Computed values

Crystal  Space group  Functional  Mean bond length between the Y site and its 7 nearest neighbours [angstrom]
yttrium orthoscandate  P2₁/m  r²SCAN  2.352